Computed values

Formula & Space group & Method & Remark & Result \\
\hline
BaFeO$_{4}$Y & Pnma & r²SCAN+U & - & rigidity modulus 71.5 GPa; Young modulus 183 GPa; Poisson ratio (ν) 0.28; ρ 5.97 g/cm^3; bulk modulus under hydrostatic loading 140 GPa; universal anisotropy index A^U 0.23 \\
CeGeLaSi & Amm2 & r²SCAN & - & average Bader volume per La atom 24.0 Å³; average Bader volume per Ce atom 24.6 Å³; average Bader volume per Ge atom 27.3 Å³; average Bader volume per Si atom 26.6 Å³ \\
BPt$_{6}$ & Fddd & r²SCAN & metallic, and in good metals electrons carry most of the heat & Pugh's ductility index (B/G) 7.41; speed of sound (longitudinal) 3.88 km s⁻¹; sound velocity v$_{T}$ (shear mode) 1.31 km s⁻¹; mean sound velocity v$_{m}$ 1.49 km s⁻¹; Θ$_{D}$ 183 K; minimum lattice contribution to the thermal conductivity 0.61 W/(m·K) \\
Ag$_{3}$MnO$_{8}$Pd$_{3}$ & C2/m & r²SCAN & - & Fermi-level density of states 0.019 per eV per atom \\